{"compound": "third intermediate in the aqueous cleavage of the Si-O bond of Si(OH)3-OGe(OH)3 (a cluster model of SiGe's oxide) by water", "system": "3 further explicit waters, in pure water, associative path; at this point: adduct", "method": "ωB97M-V/SMD//B3LYP-D4", "WBI of the Si–O bond to the leaving group": 0.36, "q_IAO(central Si) [e]": 1.88, "IAO atomic charge on the departing O atom [e]": -0.80}